First-principles data

Q: What does r2SCAN give for PbTiO4 (100) (#109)?
A: The specific surface energy is 0.79 J/m².

Task: estimate the r2SCANh result for ZrTi(SO4)4 (#147) (non-spin-polarized).
Answer: average volume per atom 12.9 A^3/atom

Q: What does r2SCAN+D4 give for the (100) surface of NbWS4 (Pmmn)?
A: The specific surface energy is 0.17 J/m².

Task: estimate the r2SCAN result for Ti3Zn2In2 (#65).
Answer: weighted surface energy of the Wulff shape 1.20 J/m², area fraction of the dominant facet family in the Wulff shape 31 %, degree of flatness of the equilibrium particle shape 1.379, elongation of the Wulff polyhedron 1.02, Wulff crystal sphericity 0.92 and 5 nm particle formation energy -0.018 eV/atom

Q: What does derived from a search for surface states (r2SCAN) give for Cd2SnSiP4 (#82) (remark: may differ on a face or cut of like energy)?
A: The surface-to-bulk band gap ratio (semilocal DFT) is 69 %.

Q: What does r2SCAN+rVV10 give for the (131) surface of TbGeBi (Cmcm) (remark: perhaps lowered by a distortion)?
A: The specific surface energy is 0.82 J/m².

Q: What does r2SCAN give for LaFeB (#129)?
A: The K0 is 63 GPa.

Task: estimate the HSE06 result for CuMgInTe3 (#122).
Answer: average volume per atom 31.6 A^3/atom

Task: estimate the r2SCAN+rVV10 result for Mg2Sn2As3P (30-1) (#5).
Answer: ionization energy 5.31 eV

Task: estimate the PBEsol result for Ti2NbSi2 (#127).
Answer: ΔEf -0.82 eV/atom

Task: estimate the r2SCANh result for AgCu7Ga8O16 (#12).
Answer: magnetic moment per atom 0.00 Bohr magnetons per atom

Task: estimate the r2SCAN+rVV10 result for Sc2Al3 (010) (#43).
Answer: specific surface energy 1.68 J/m²